Q: What does r2SCAN+rVV10 give for HgB2C8N8 in P-3m1?
A: The formation energy per atom is 0.37 eV/atom.